Calculated properties

DFT-HSE06 run on ferroelectric LiNbO3 in R3c, rhombohedral, lithium-site nickel (remark: a charge may not be stable; this method missed its lab check on levels) finished: PL FWHM (300 K, electron capture, initial charge +2) = 0.80 eV
ωB97M-V/SMD//B3LYP-D4 with no outer waters run on [Co(NH3)3(OH)]+ in water, tetrahedral, quartet finished: net atomic charge of cobalt from intrinsic atomic orbitals = 1.34 e, IAO group charge q(NH₃), mean per ammine ligand = 0.14 e, OH ligand charge (IAO) = -0.78 e, IAO partial charge of the most positively charged hydrogen atom = 0.372 e, Co spin population = 2.73
DFT-r2SCAN run on Lu/Ta co-doped tetragonal Hf0.5Zr0.5O2 (P42/nmc) with 3.12% Lu and 3.12% Ta on the cation sites, 0 GPa, Hf15Zr15LuTaO64 quasirandom supercell, single configuration (remark: not checked against measurements) finished: smallest pseudocubic lattice constant = 5.078 Å, middle pseudocubic lattice parameter = 5.079 Å, length of the longest pseudocubic cell edge = 5.221 Å
PBEsol at r²SCAN's lattice run on InGaZnO4 in P2/m, monoclinic, oxygen-site nitrogen, Ga/Zn row ordering, q = 0, point group Cs finished: ⟨d(N–Ga)⟩ over 2 Ga neighbors of the defect N = 1.914 Å
CCSD(T)//ωB97X-D3(BJ) run on gas-phase ion-pair formation e⁻ + SiH2(PMe3) → SiH2⁻ + PMe3⁺ + e⁻ (remark: not checked against measurements) finished: E_th (thermochemical, 0 K) = 8.39 eV
DFT-r2SCAN run on non-polar orthorhombic (Pbcn) Hf0.5Zr0.5O2 with Ti on 25% of the cation sites, stress-free, one quasi-random Hf12Zr12Ti8O64 cell (remark: not checked against measurements) finished: smallest pseudocubic lattice constant = 4.857 Å, middle pseudocubic lattice parameter = 5.138 Å, length of the longest pseudocubic cell edge = 5.675 Å
DFT-r2SCAN run on the Co-rich antiphase boundary on (1 1 1) with displacement vector 1/2[1 0 0] in fluorite CoSi2 finished: excess volume per area (against the perfect crystal with as many atoms) = -0.42 Å, minimum Si-Si distance = 2.61 Å, minimum Si-Co internuclear distance = 2.21 Å, minimum Co-Co distance = 2.60 Å
r²SCAN ΔSCF on r²SCAN+rVV10 geometries run on amorphous SiO2 surface at a coverage of 4.1 OH per nm², C atom (in a molecule with no bond to the surface; bonded to O and Co; one of 2 alike) of intact adsorbed CoCp(CO)2, adsorbed at an areal density of 0.69/nm² (remark: not checked against measurements; one small patch, and a learned potential made the glass; the surface is metastable, as it has a lower form) finished: core-level C 1s binding-energy shift (relative to C bonded to O and Co in gaseous CoCp(CO)2) = -0.27 eV, initial-state part of the C 1s shift (relative to C bonded to O and Co in gaseous CoCp(CO)2) = 0.38 eV, final-state (screening) part of the C 1s shift (relative to C bonded to O and Co in gaseous CoCp(CO)2) = -0.65 eV
ωB97M-V//ωB97X-D3(BJ) run on gaseous SnCl3(NiPr2), name: trichloro(diisopropylamido)tin finished: energy change of the anion on relaxation from the neutral geometry = -1.43 eV
CCSD(T)//ωB97X-D3(BJ) run on abstraction BBr3(g) + H(g) → BBr2(g) + HBr(g) finished: Δ_rH(298 K) = 48.3 kJ/mol
HSE06-D3(BJ)//r²SCAN+rVV10 run on clean Si(001)-2×1 with rebonded SB steps, reaction H2O(g) → OH* + H* (dissociative adsorption) at the two atoms of the upper terrace's last dimer (bare Si and bare Si), 4.73 nm² cell (remark: r2SCAN+rVV10 missed its lab check on barriers; the steps were kept buckled, though a level form with spins is lower in some methods) finished: barrier height referenced to the adsorbed state = 0.53 eV, energy of the transition state above the separated reactants = -0.39 eV, reverse activation energy = 2.08 eV
transition-state theory on r²SCAN+rVV10 run on amorphous Al2O3 with 7.2 OH per nm², reaction [C3H7O]* + MoCl5 → Cl* + [C3H7O]MoCl4 at a full inhibitor layer of isopropanol (bound by iPrOH + OH* → C3H7O* + H2O; 3.6 per nm²), less one molecule per cell,, 1.11 nm² cell, gas at 10 Pa (remark: not checked against measurements; an unconfirmed saddle; one patch of a glass that a learned potential made; the slab has a lower form; with estimated vibrations) finished: log10 of the net rate per site in s⁻¹ at 250 °C, ignoring competing reactions = 4.1, log10 of the net rate per site in s⁻¹ at 400 °C, ignoring competing reactions = 3.2, log10 of the net rate per site in s⁻¹ at 550 °C, ignoring competing reactions = 2.3
B3LYP-D4/C-PCM with no outer waters run on B(C2H3O2)(OH)3⁻ (aq), tetrahedral, singlet, ligand bound by 1 carboxyl O; ligand, in any protonation state: acetate finished: r(B–O_carboxyl) = 1.585 Å, smallest B–O bond length to a hydroxido ligand = 1.443 Å, maximum B–OH bond distance = 1.458 Å
PBEsol + Boltzmann transport with a constant mean free path run on CsCl-type ZrOs, r2SCAN lattice parameters and atomic positions (remark: not checked against measurements) finished: transverse orbital magnetoresistance ratio averaged over three axes for field times mean free path of 100 T nm = 1.1 %, transverse orbital magnetoresistance ratio averaged over three axes for field times mean free path of 1000 T nm = 45 %, longitudinal orbital magnetoresistance Δρ/ρ at Bℓ = 100 T nm, averaged over three axes = 0.14 %, longitudinal orbital magnetoresistance Δρ/ρ at Bℓ = 1000 T nm, averaged over three axes = 2.1 %
a collision-limit estimate on ωB97M(2)//PBE0-D3(BJ) run on gas-phase reaction Mn(CF3)(CO)5 → Mn(CF3)(CO)4 + CO (remark: not checked against measurements) finished: log10 of an upper bound on the high-pressure rate constant in s⁻¹ at 200 °C = -1.5, log10 of an upper bound on the high-pressure rate constant in s⁻¹ at 300 °C = 1.8, log10 of an upper bound on the high-pressure rate constant in s⁻¹ at 400 °C = 4.1
a collision-limit estimate on CCSD(T)//PBE0-D3(BJ) with Lindemann falloff run on gas-phase reaction AlBr3 → AlBr2 + Br (remark: not checked against measurements) finished: log10 of an upper bound on the rate constant in s⁻¹ at 300 °C, in 100 Pa of N2 = -23.4
r²SCAN+rVV10 run on polar orthorhombic (Pca21) Hf0.5Zr0.5O2 with Sc on 12.5% of the cation sites and compensating vacancies on 3.12% of the O sites, stress-free, one quasi-random Hf14Zr14Sc4O62 cell finished: ECN of O = 3.4, mean O bond length = 2.133 Å
r²SCAN+rVV10//rev-vdW-DF2 run on dissociation of adsorbed SiI2 into SiI* and I* on Si-terminated C54 TiSi2(111) (remark: the same calculation in rev-vdW-DF2 missed its lab check) finished: activation energy from the adsorbed reactant = 0.46 eV, transition-state energy relative to the gas-phase reactant = -1.98 eV
DFT-r2SCAN run on interstitial Al in a-Si:H with 10 at.% H, charge state +1, averaged over cells (remark: a learned potential made the glass) finished: total magnetisation at the starting point of the migration path = 0 μB, d_min(Al–X), X = any atom, migration initial state = 2.22 Å, glass strain energy at the initial minimum of the migration path = 0.91 eV
a mean-field microkinetic model on rev-vdW-DF2 (worse than guessing on published processes) run on thermal atomic layer deposition of Ru on Ru(10-15) using Ru(EtCp)2 and N2H4, doses: 10 Pa for 2 s then 100 Pa for 10 s, with 5 s purges (remark: this model missed its lab check; every site acts as a step edge in the model; the precursor already loosens a ligand as it lands; the model has no sink for the precursor's carbon, so any that stays limits growth; no growth of Ru; that may be false, as this functional puts deposition too far uphill) finished: net Ru deposition per ALD cycle at 100 °C = 0.00 atoms/nm²
RPBE//rev-vdW-DF2 run on CH3CCHCCH2* on Si-terminated NiSi2(111) (remark: the same calculation in rev-vdW-DF2 missed its lab check) finished: formation energy relative to CH4(g) and H2(g) = 6.11 eV
r²SCAN+rVV10//rev-vdW-DF2 run on Al(C2H5)2F(ads) → Al(C2H5)2(ads) + F(ads) on CoAl(110) with mixed Al/Co termination (remark: the same calculation in rev-vdW-DF2 missed its lab check; the slab's lower magnetic state isn't used; further bonds break past the saddle) finished: activation energy from the adsorbed reactant = 0.60 eV, transition-state energy relative to the gas-phase reactant = -1.50 eV
HSE06-D3(BJ)//r²SCAN+rVV10 run on hydroxylated anatase TiO2(001) with 4.7 terminal OH/nm², reaction O-H* + InMe3 → O-InMe2* + CH4 (first ligand exchange), cell cross-section 1.28 nm² parallel to the surface (remark: not checked against measurements; other bonds change too) finished: energy of reaction between isolated reactants and isolated products = -2.00 eV, energy of reaction from isolated reactants to adsorbed products, before any product desorbs = -2.04 eV, energy cost of desorbing the gaseous product from the surface = 0.04 eV
transition-state theory on HSE06-D3(BJ)//r²SCAN+rVV10 run on fluorine-passivated β-Ga2O3(010) with 11.6 fluorine atoms per nm², ligand transfer F* + AlCl(CH3)2 → Cl* + AlF(CH3)2, which hands Cl to a top Ga atom (originally bonded to 3 F and 2 O; already with 1 Cl in place of as many F), simulation cell with a 1.37 nm² cross-section parallel to the surface (remark: r2SCAN+rVV10 missed its lab check on barriers; a higher saddle may lie on the way; the products lie above the transition state; the surface is metastable, as it has a lower form) finished: log10 of the rate constant (s⁻¹) from the adsorbed state at 150 °C = 6.5, log10 of the rate constant (s⁻¹) from the adsorbed state at 250 °C = 7.7, log10 of the rate constant (s⁻¹) from the adsorbed state at 350 °C = 8.5